{"compound": "otherwise H-terminated Si(110)", "system": "gain peak (mostly the Si-H stretch of SiH bonded to Ge and two Si) in the infrared difference spectrum (after less before, reacting groups only, field normal to the surface, 20 cm-1 line width) of the step SiH2Cl* → SiH* + HCl(g) (at two bonded surface atoms (Ge-SiH2Cl and Ge-H)), cell area 1.3 nm²", "method": "r2SCAN+rVV10", "remark": "not checked against measurements; this method's intensities are noisy on Si and Ge, and weak ones by twofold or more; the product may have lower forms", "gain in integrated IR intensity per cell, taken as that of one line of matching height [km/mol]": 4.9}
{"compound": "α-cristobalite SiO2(101) with 4.9 single silanols per nm²", "system": "gain peak (mostly the symmetric C-H stretch of CH3 bonded to N; the lower in wavenumber of 2 such) in the infrared difference spectrum (after less before, reacting groups only, field normal to the surface, 20 cm-1 line width) of the step O-H* + SiMe2(NMe2)2 → O-SiMe(NMe2)2* + CH4, 1.6 nm² cell", "method": "r2SCAN+rVV10", "remark": "not checked against measurements; the product may have lower forms", "gain in integrated IR intensity per cell, taken as that of one line of matching height [km/mol]": 71}
{"compound": "hydroxylated monoclinic HfO₂(001) (bridging OH density 7.6 nm⁻²)", "system": "gain peak (mostly the O-H stretch of hydrogen-bonded OH bonded to two Hf; the lower in wavenumber of 2 such) in the infrared difference spectrum (after less before, reacting groups only, field normal to the surface, 20 cm-1 line width) of the step O-H* + SiMe3(NMe2) → O-SiMe3* + HNMe2, cell area 1.1 nm²", "method": "r2SCAN+rVV10", "remark": "not checked against measurements; the product may have lower forms", "gain in integrated IR intensity per cell, taken as that of one line of matching height [km/mol]": 5.3}
{"compound": "clean β-Si₃N₄(0001) surface", "system": "gain peak (mostly the antisymmetric C-H stretch of CH3 bonded to C) in the infrared difference spectrum (after less before, reacting groups only, field normal to the surface, 20 cm-1 line width) of the step Hf(NEtMe)4 → Hf(NEtMe)3* + NEtMe*, cell area 1.5 nm²", "method": "r2SCAN+rVV10", "remark": "not checked against measurements; the product may have lower forms", "gain in integrated IR intensity per cell, taken as that of one line of matching height [km/mol]": 16}
{"compound": "Cu(111) (clean)", "system": "gain peak (mostly the bend of CH bonded to two C; the lower in wavenumber of 2 such) in the infrared difference spectrum (after less before, reacting groups only, field normal to the surface, 20 cm-1 line width) of the step aniline → NHPh* + H* (aniline dissociates at a bond to H), cell area 0.9 nm²", "method": "r2SCAN+rVV10", "remark": "not checked against measurements; the product may have lower forms", "gain in integrated IR intensity per cell, taken as that of one line of matching height [km/mol]": 1.4}
{"compound": "fully passivated Ge(100)-2×1 with one OH on each dimer atom along one side of the row and one H on each along the other", "system": "gain peak (mostly the O-H stretch of weakly hydrogen-bonded OH bonded to Ge; the higher in wavenumber of 2 such) in the infrared difference spectrum (after less before, reacting groups only, field normal to the surface, 20 cm-1 line width) of the step O-H* + SiMe3(NMe2) → O-SiMe3* + HNMe2, cell area 1.3 nm²", "method": "r2SCAN+rVV10", "remark": "not checked against measurements; this method's intensities are noisy on Si and Ge, and weak ones by twofold or more; the product may have lower forms", "gain in integrated IR intensity per cell, taken as that of one line of matching height [km/mol]": 8.8}
{"compound": "Ru(0001) (clean)", "system": "gain peak (mostly the antisymmetric C-H stretch of CH3 bonded to N; the lower in wavenumber of 2 such) in the infrared difference spectrum (after less before, reacting groups only, field normal to the surface, 20 cm-1 line width) of the step Hf(NMe2)4 → Hf(NMe2)3* + NMe2*, cell area 1.0 nm²", "method": "r2SCAN+rVV10", "remark": "not checked against measurements; the product may have lower forms", "gain in integrated IR intensity per cell, taken as that of one line of matching height [km/mol]": 19}
{"compound": "hydroxylated α-Al2O3(0001), with 15.3 bridging OH per nm²", "system": "gain peak (mostly the O-H stretch of hydrogen-bonded OH bonded to two Al and Hf; the lower in wavenumber of 2 such) in the infrared difference spectrum (after less before, reacting groups only, field normal to the surface, 20 cm-1 line width) of the step O-HfCl3* + H2O → O-HfCl2(OH)* + HCl (earlier: HfCl4 binds at O-H and loses Cl as HCl), 1.4 nm² cell", "method": "r2SCAN+rVV10", "remark": "not checked against measurements; the product may have lower forms", "gain in integrated IR intensity per cell, taken as that of one line of matching height [km/mol]": 1.3}
{"compound": "AlN(10-10), with one NH2 on each top Al and one H on each top N", "system": "gain peak (mostly the N-H stretch of hydrogen-bonded NH bonded to three Al) in the infrared difference spectrum (after less before, reacting groups only, field normal to the surface, 20 cm-1 line width) of the step N-H* + SiMe3(NMe2) → N-SiMe3* + HNMe2, 0.9 nm² cell", "method": "r2SCAN+rVV10", "remark": "not checked against measurements; the product may have lower forms", "gain in integrated IR intensity per cell, taken as that of one line of matching height [km/mol]": 24}